Computed values

- MgTe (P6_422, no. 181): r²SCAN+rVV10 total magnetic moment per atom 0.00 Bohr magnetons per atom
- Cd3Fe9O16 (Cc, no. 9): r²SCAN+U (remark: the magnetic order is undecided) total magnetic moment per atom 0.00 Bohr magnetons per atom